Calculated properties

crystal & symmetry & theory & result \\
\hline
MnRhSi & Ima2, no. 46 & r²SCAN & resistivity times mean free path along worst axis 61.2 ×10⁻¹⁶ Ω m²; spin polarisation of current 10 % \\
Ca$_3$Pd$_2$Cu & Pnma, no. 62 & r²SCAN & resistivity times mean free path along worst axis 36.4 ×10⁻¹⁶ Ω m² \\
HfRhAu2 & Cmcm & r²SCAN & resistivity times mean free path along worst axis 22.3 ×10⁻¹⁶ Ω m² \\
La$_2$Co$_3$As$_4$ & P$\bar{4}$m2, no. 115 & r²SCAN & resistivity times mean free path along worst axis 25.9 ×10⁻¹⁶ Ω m²; spin polarisation of current 13 % \\
BaPdZrTe$_3$ & P2$_1$/m, no. 11 & r²SCAN+rVV10 & resistivity times mean free path along worst axis 367 ×10⁻¹⁶ Ω m² \\
LaFeNiSi$_2$ & I$\bar{4}$m2, no. 119 & r²SCAN & resistivity times mean free path along worst axis 23.6 ×10⁻¹⁶ Ω m² \\
Y$_3$Zn$_2$In$_3$ & Cmcm, no. 63 & r²SCAN & resistivity times mean free path along worst axis 49.7 ×10⁻¹⁶ Ω m²; spin polarisation of current -1 % \\
Mg$_6$PdCu$_2$ & Immm, no. 71 & r²SCAN & resistivity times mean free path along worst axis 15.2 ×10⁻¹⁶ Ω m² \\
Zr9Mo4Rh & P63/mmc & r²SCAN & resistivity times mean free path along worst axis 25.8 ×10⁻¹⁶ Ω m² \\
Mn$_3$Pd$_4$Cu & Fmmm, no. 69 & r²SCAN & resistivity times mean free path along worst axis 23.3 ×10⁻¹⁶ Ω m² \\
Cu2TaS4 & P-42m & r²SCAN+rVV10 & resistivity times mean free path along worst axis 50.4 ×10⁻¹⁶ Ω m²; spin polarisation of current -68 % \\
Sr$_3$In$_3$Al & C2/m, no. 12 & r²SCAN & resistivity times mean free path along worst axis 68.9 ×10⁻¹⁶ Ω m² \\
Y$_4$Zr & I4/m, no. 87 & r²SCAN & resistivity times mean free path along worst axis 30.5 ×10⁻¹⁶ Ω m²; spin polarisation of current 11 % \\
Na$_2$GaAs$_2$ & C2/m, no. 12 & r²SCAN & resistivity times mean free path along worst axis 444 ×10⁻¹⁶ Ω m² \\
Fe$_7$Ge$_4$ & P$\bar{6}$m2, no. 187 & r²SCAN & resistivity times mean free path along worst axis 24.4 ×10⁻¹⁶ Ω m²; spin polarisation of current 68 % \\
Y$_2$ScAu$_6$ & C2/m, no. 12 & r²SCAN & resistivity times mean free path along worst axis 20.8 ×10⁻¹⁶ Ω m² \\
LaZn2As2 & P-3m1 & r²SCAN & resistivity times mean free path along worst axis 125 ×10⁻¹⁶ Ω m² \\
Sc2TaRu3 & Cmmm & r²SCAN & resistivity times mean free path along worst axis 18.4 ×10⁻¹⁶ Ω m² \\
HfZrBi & Pnma, no. 62 & r²SCAN & resistivity times mean free path along worst axis 32.2 ×10⁻¹⁶ Ω m² \\
V$_2$CoAl & I4/mmm, no. 139 & r²SCAN & resistivity times mean free path along worst axis 28.7 ×10⁻¹⁶ Ω m²; spin polarisation of current 1 % \\
HfN & P6$_3$/mmc, no. 194 & r²SCAN & resistivity times mean free path along worst axis 56.6 ×10⁻¹⁶ Ω m² \\
CaPd$_4$As$_2$ & P4$_2$/mnm, no. 136 & r²SCAN & resistivity times mean free path along worst axis 20.0 ×10⁻¹⁶ Ω m² \\
YIrGe & P4/nmm, no. 129 & r²SCAN & resistivity times mean free path along worst axis 27.9 ×10⁻¹⁶ Ω m² \\
Sr$_4$Mn$_3$Ge$_3$O$_{15}$ & P6$_3$/m, no. 176 & r²SCAN+U & resistivity times mean free path along worst axis 158 ×10⁻¹⁶ Ω m²; spin polarisation of current 100 % \\